{"compound": "fourth transition state in the aqueous cleavage of the Ge-N bond of GeF3-NHGe(OH)3 (a cluster model of the oxidised surface of a nitride of Ge) by water", "system": "3 further explicit waters, in pure water, associative path; at this point: Ge-O forms", "method": "ωB97M-V/SMD//B3LYP-D4", "Wiberg bond order between the central Ge and the leaving N": 0.50, "intrinsic atomic orbital partial charge on the central germanium atom [e]": 1.85, "net atomic charge of the leaving N from IAO population analysis [e]": -0.89, "Wiberg bond index of the forming Ge–O bond": 0.04}